Simulation summary

Ag3Pt (space group Pm-3m), platinum-site lutetium, 1 of 8 replaced by r2SCAN (remark: doubtful) → substitution energy -0.53 eV
Sn4Ge6S2Te5Se3 (space group Pm) by PBEsol → density 6.027 g/cm³, mean distance to the nearest neighbour 2.759 Å, lattice constant a 7.130 Å, lattice constant b 4.120 Å, lattice constant c 17.51 Å, β of the conventional cell 97.78 °